Computed values

Crystal; Symmetry; System; Method; Calculated direct band gap [eV]
KOH; R3m; -; GW (G₀W₀@PBE); 6.349
AlGaS2Te; Pmm2; +3% shear strain between [100] and [001]; SCAN0; 4.187
Cd2 Ge1 N4 Si1; I-42m; -; HSE06; 1.892
O12 Se3 W1; C2; -; N12; 0.269